r²SCAN+U gives BaNi2Cl6 (space group P-1) an E_f of -1.65 eV/atom.

r2SCAN gives OII-HfO2(102) surface a surface energy of 1.49 J/m^2.

r2SCAN predicts that Mg3RuO5 (space group C2/c) has a V/N of 10.2 Å³/atom.

r²SCAN+U predicts that AuCrF3 (space group C2/m) has a maximum on-site magnetic moment of 2.41 Bohr magnetons, a saturation magnetisation μ_0M_s of 0.00 T and a magnitude of the spin polarisation of the Fermi-level density of states of 0.00 %.

r2SCAN gives CaCuAs (space group P-6m2) an E_f of -0.91 eV/atom.

r2SCAN predicts that Ca4Y4Mn2Fe2GaZr3O24 (space group Cc) has a V/N of 11.7 Å³/atom.

HSE06 predicts that RbNaCoMnSe3 (space group C2/m) has a theoretical E_g^dir of 2.70 eV and a mass density of 3.85 g/cm^3.

r2SCAN gives double perovskite Sr2CrRuO6 (space group Fm-3m) a magnetic moment of 0.00 Bohr magnetons per atom.

r²SCAN+U gives brannerite-type ZnV2O6 a magnetic moment of 0.00 Bohr magnetons per atom.

r2SCAN predicts that HfSi2N4 (space group R-3m) has a theoretical E_g^dir of 2.64 eV.

r2SCAN predicts that Mn2IrPd4Zn5 (space group P4/mmm) has a maximum on-site magnetic moment of 3.85 Bohr magnetons, a saturation magnetisation μ_0M_s of 0.00 T, a magnitude of the spin polarisation of the Fermi-level density of states of 0.00 % and an energetic preference for ferromagnetism over the lowest-lying alternative ordering of -252 meV per magnetic atom.

the RPA on a second structure type (on r²SCAN's orbitals) gives GeS (space group P63mc) (type: rock salt) a RPA relative energy of the rock-salt structure of 55 meV atom⁻¹.

r2SCAN predicts that Cu3SiO3 (space group P1) has a mass density of 5.02 g/cm^3, an energy above the convex hull of competing phases of 74 meV atom⁻¹, a cohesive energy of the solid of 4.99 eV/atom and an electronic density of states at the Fermi level N(E_F) of 0.11 per eV per atom.

r2SCAN predicts that GaPO4 (space group P21) has a mass density of 3.37 g/cm^3, an energy above the convex hull of competing phases of 210 meV atom⁻¹ and a cohesive energy of the solid of 5.03 eV/atom. Experimentally, GaPO4 (trigonal, P3121) has a density of 3.567 g/cm³.

r²SCAN+rVV10 gives ScB3S6 (space group P21/c) a mass density of 2.60 g/cm^3, an energy above the convex hull of competing phases of 15 meV atom⁻¹ and a cohesive energy of the solid of 5.06 eV/atom.

r2SCAN gives MnFeAs (space group Cmc21) a bulk elastic modulus of 79 GPa.

r²SCAN+U gives TiV2O6 (space group Pbcn) a mass density of 4.55 g/cm^3 and an energy above the convex hull of competing phases of 18 meV atom⁻¹.

r2SCAN gives BaMn3Se4 (space group P6522) a magnetic moment of 0.00 Bohr magnetons per atom.

r²SCAN+rVV10 gives SnOS (space group Pm) a mass density of 5.15 g/cm^3, an energy above the convex hull of competing phases of 145 meV atom⁻¹ and a cohesive energy of the solid of 4.22 eV/atom. In experiments on SnOS (phase not stated), the density is 5.31 g/cm³ (experimental, not X-ray).

a test of r²SCAN+U's magnetic order (no splitting calculated) predicts that thortveitite-type Cu2As2O7 (remark: not an altermagnet) has an average altermagnetic spin splitting (HSE06) of 0.000 eV.

r2SCAN gives ScCuZnP2 (space group P3m1) an E_f of -0.82 eV/atom.

r2SCAN gives TlOsO3 (space group P-31c) an E_f of -1.04 eV/atom.

r2SCAN gives NdW2O7 (space group I4/mmm) a V/N of 12.4 Å³/atom.

r²SCAN+rVV10 gives AcW2As5 (space group P-1) (no spin) a mass density of 9.22 g/cm^3, a cohesive energy of the solid of 4.95 eV/atom and an electronic density of states at the Fermi level N(E_F) of 0.185 per eV per atom.